* m-HfO2(010) between Pt(111) electrodes, F on O's site (2.4 Å into the monoclinic HfO2(010) from the electrode's outer plane; nearest its centre are F at 0.0 Å, Hf at 2.1 Å and Hf at 2.3 Å) in a stack: PBEsol on r2SCAN geometries (remark: atoms' shifts narrowly missed their lab check; one small model of the interface) initial-state O 1s binding-energy shift caused by the defect (one atom 2.9 Å from the defect's centre) 0.09 eV, initial-state O 1s binding-energy shift caused by the defect (one atom 3.2 Å from the defect's centre) 0.05 eV, initial-state Pt 4f binding-energy shift caused by the defect (mean over 2 atoms 3.2 Å from the defect's centre) 0.00 eV, initial-state O 1s binding-energy shift caused by the defect (one atom 3.3 Å from the defect's centre) 0.08 eV, initial-state Hf 4f binding-energy shift caused by the defect (one atom 3.3 Å from the defect's centre) 0.05 eV, initial-state Hf 4f binding-energy shift caused by the defect (one atom 3.5 Å from the defect's centre) 0.08 eV
* baddeleyite-type HfO2, In-S pair (InHf–SO), charge 0, spin 1/2, on the O site with 3 Hf at a mean 2.08 Å, about C1 symmetry, nucleus: Hf with 6 O at 2.07 to 2.19 Å and 1 S at 2.46 Å, 2.46 Å from the atom with the most spin: DD-PBE0 on HSE06 geometries (remark: this charge is never the stable one; the isotropic part lacks core polarization) isotropic ¹⁷⁷Hf hyperfine coupling a -12.2 MHz, axial ¹⁷⁷Hf hyperfine coupling b (A∥ = a + 2b) -0.59 MHz
* c-In2O3, C-Mo pair (CO–MoIn), charge state +1, at the In site coordinated by 6 O at 2.13–2.23 Å: DFT (r2SCAN) Bader charge of O (one atom 2.2 Å from the defect's centre) -1.22 e, Bader charge of O (one atom 2.3 Å from the defect's centre) -1.21 e, Bader charge of O (one atom 2.4 Å from the defect's centre, the lower in value of 2 sorts there) -1.28 e, Bader charge of O (one atom 2.4 Å from the defect's centre, the higher in value of 2 sorts there) -1.22 e, Bader charge of In (one atom 2.7 Å from the defect's centre) 1.88 e, Bader charge of In (mean over 2 atoms 3.0 Å from the defect's centre) 1.86 e
* unsupported (010) nanosheet comprising 2 cationic layers of orthorhombic Pca21-ZrO2, polar c axis, bare surfaces: HSE06 on r2SCAN+rVV10 geometries (remark: not checked against measurements; it may have no barrier to the lower form; only metastable; the k-mesh can miss a band edge) electron affinity (mean of both faces) 3.00 eV
* reaction SiCl4* → SiCl3* + Cl* on Si-terminated PtSi(011) (axes b < a < c) precovered with 3.8 PF3 per nm², A = 1.58 nm²: harmonic transition-state theory on RPBE//rev-vdW-DF2 (remark: the layer has a lower arrangement that the search missed; the barrier may be too high, as the path starts above the reactants' lowest state; the surface itself rearranges; the layer rearranges into a higher form than its reference, and a lower one may exist; may be too fast, as any rise to the separated fragments isn't counted) log10 of the reaction probability per collision from the gas (300 °C, if the layer doesn't block it) -25.4
* hexagonal La2O3(0001) hydroxylated to 10.0 OH groups/nm², intact adsorbed HCOOH, adsorption density 0.83 nm⁻²: r2SCAN on r2SCAN+rVV10 geometries (remark: one of several forms of this termination; the surface is metastable, as it has a lower form; at best metastable, as a reacted form is lower; a bond of the surface opens) shift of the vacuum level by the adsorbate (relative to the adsorbate-free surface) 0.37 eV
* AlN(10-10), with one F on each top Al and one H on each top N, etch step *Al + *NH2 + HCl(g) → *Al-Cl + NH3(g) (HCl turning NH2 into NH3; once the site has reacted with 1 HCl), 0.93 nm² cell: RPBE//r2SCAN+rVV10 (remark: not checked against measurements) adsorption energy before reaction (negative if bound) 0.07 eV
* H-terminated Si(111) with one H per top-layer Si atom, etch step Br2(g) → Br (on a further H) + Br (on a further Si), with the surface's Si-Si and Si-H parted, which frees HBr, with the surface's Si-H formed (the first reaction of Br2 near the Si-Si back bond of (*Si)2SiBr2; once the site has reacted with 1 HBr), cell area 1.15 nm²: transition-state theory on RPBE//r2SCAN+rVV10 (remark: r2SCAN+rVV10 missed its lab check on barriers; another bond may react more easily) log10 of the rate of crossing the barrier in s⁻¹ (from the gas at 1 Torr, per free site, 25 °C) -14.7, log10 of the rate of crossing the barrier in s⁻¹ (from the gas at 1 Torr, per free site, 250 °C) -7.6, log10 of the rate of crossing the barrier in s⁻¹ (from the gas at 1 Torr, per free site, 600 °C) -3.7